DFT results

WTiS2Se2 in P3m1, #156 (lattice fixed to that of WZrS2Se2) was studied in LAK, where its electronic density of states near the Fermi level (within about 0.2 eV) equals 0.411 states/eV per atom.

In2PbC in P63/mmc, #194 was studied in DFT-r2SCAN, where its electronic density of states near the Fermi level (within about 0.2 eV) equals 0.270 states/eV per atom.

CuAg3Au3In3 in P3m1, #156 (lattice fixed to that of CuNi3Au3In3) was studied in DFT (LDA), where its electronic density of states near the Fermi level (within about 0.2 eV) equals 0.318 states/eV per atom.

Within r²SCAN+rVV10, NiAgSn8 in C222 is found to have an electronic density of states near the Fermi level (within about 0.2 eV) of 0.394 states/eV per atom.